According to PBE, the (0001) surface of 4H-Ge (space group P63/mmc) (6.6 Å film, hydrogen-capped) has a surface energy relative to the bulk and H2 molecules of 0.276 J/m².
At the PBE+D3(BJ) level, the Sb_{Te}^× defect (3-fold site) in antimony telluride (space group No. 166) (35-atom simulation cell) shows a mean outward shift of the defect site's first shell of neighbours of -0.131 Å and a largest shift of a host atom of 0.142 Å.